formula	symmetry	method	bulk modulus [GPa]
Mg2Cd4SeTe5	P3m1, no. 156	PET-MAD-S 1.6 (machine-learned potential)	38
Nb8Ag3Pd	C2/m, no. 12	MACE-MPA-0 (machine-learned potential)	159
LiAlSnPbO6	R3, no. 146	AM05	104
Ag2MgI4	P-42m, no. 111	PET-MAD-S 1.6 (machine-learned potential)	15
Sr2CuPbTe4	P2/m, no. 10	PET-OMat-S (machine-learned potential)	31
SrPdO3	P6_3mc, no. 186	PET-MAD-S 1.6 (machine-learned potential)	75
Y2NiZnSi2	Pmm2	PBEsol	99
Ba6Sr2CaZn3	Cmm2, no. 35	HSE06	13
ordered CaAl0.5Ga1.5Te4	Pm, no. 6	PBEsol	30
MnCoB	Ima2, no. 46	SevenNet-0 (machine-learned potential)	193
PdAu3N	Pm-3m	PBEsol	166
LiFeF6	R-3, no. 148	LDA	43
IrAuCu2	R3m, no. 160	PBEsol	215
LiCdSb	P63mc	PBEsol	42
Mg6CuGa2	P-62m	PET-OMat-S (machine-learned potential)	50
ordered Ta0.5Nb0.5As0.25P0.75	Cm, no. 8	PBEsol	204
Ag2CuAsS4	I-4, no. 82	PET-OMAD-S (machine-learned potential)	69
Ni2RhAl	P4/mmm, no. 123	PBEsol	213
Cs2PtH6	Fm-3m	PBEsol	14
KRb3Cl4F4	Amm2	HSE03	19
Rb2CaBrClI2	Immm, no. 71	rev-vdW-DF2	17
Ge3C	P-3m1	HSE12s	103
TiSi3C4	P3m1, no. 156	GFN1-xTB (tight binding)	189
WIr	P4/mmm, no. 123	PBEsol	368
BaZrN2	I-42d, no. 122	PBEsol	86
ordered AgGe0.5Si0.5Se2	Fmm2, no. 42	PBEsol	47
MoTaW4	Cmmm, no. 65	EAM (force field)	279
ZrNbTi2N4	Pmm2, no. 25	PBEsol	293
Zr6Cr3IrPt2	Cmmm	PET-OMat-S (machine-learned potential)	141
TiNb2WN4	P3m1, no. 156	PET-OMAD-S (machine-learned potential)	300
LaScF6	Fm-3m, no. 225	PBEsol	77
ordered AlP0.8Sb0.2	I-4, no. 82	HISS	87